Simulation summary

Task: estimate the GGA-PBEsol result for wurtzite ZnSe in P6_3mc ((0001)-plane biaxial strain: -1.5%).
Answer: strain normal to the (0001) plane 0.932 %

Q: What does GGA-PBEsol give for Ti4CN3 in R-3m (+1.5% biaxial strain in the (0001) plane)?
A: The strain normal to the (0001) plane is -0.936 %.

Task: estimate the GGA-PBE result for Al2NP in R3m ((0001)-plane biaxial strain: -0.75%).
Answer: strain normal to the (0001) plane 0.345 %

Task: estimate the GGA-PBE result for YScO3 in P6_3/mmc ((0001)-plane biaxial strain: +3%).
Answer: strain normal to the (0001) plane -2.901 %

Task: estimate the rev-vdW-DF2 result for Ge2Bi2Te5 in R3m ((0001)-plane biaxial strain: +1%).
Answer: strain normal to the (0001) plane -0.871 %

Q: What does rev-vdW-DF2 give for WMoSTe3 in P3m1 ((0001)-plane biaxial strain: -2.4%)?
A: The strain normal to the (0001) plane is 1.207 %.

Task: estimate the GGA-PBE result for Pb2SSe in R-3m (-0.75% biaxial strain in the (0001) plane).
Answer: strain normal to the (0001) plane 0.752 %

Q: What does GGA-PBEsol give for Zr4TiN5 in R-3m ((0001)-plane biaxial strain: +1%)?
A: The strain normal to the (0001) plane is -0.794 %.

Q: What does r²SCAN give for erniggliite (Tl2As2SnS6) ((0001)-plane biaxial strain: -1.2%)?
A: The strain normal to the (0001) plane is 0.989 %.

Q: What does GGA-PBEsol give for 51R-SiC in R3m ((0001)-plane biaxial strain: +1%)?
A: The strain normal to the (0001) plane is -0.209 %.

Task: estimate the GGA-PBE result for CoAg3 in P-6m2 ((0001)-plane biaxial strain: -2%).
Answer: strain normal to the (0001) plane 1.751 %

Q: What does GGA-PBEsol give for Hf2TiN3 in P-3m1 (-3% biaxial strain in the (0001) plane)?
A: The strain normal to the (0001) plane is 2.652 %.

Q: What does GGA-PBE give for In2YAlN4 in P3m1 ((0001)-plane biaxial strain: +0.75%)?
A: The strain normal to the (0001) plane is -0.640 %.

Task: estimate the GGA-PBEsol result for Hg2Zn5S6Te in R3m ((0001)-plane biaxial strain: -2%).
Answer: strain normal to the (0001) plane 1.520 %

Task: estimate the GGA-PBEsol result for Li2ClBr in P3m1 ((0001)-plane biaxial strain: +1%).
Answer: strain normal to the (0001) plane -1.126 %

Q: What does GGA-PBEsol give for InGa4P2Sb3 in R3m ((0001)-plane biaxial strain: +0.75%)?
A: The strain normal to the (0001) plane is -0.365 %.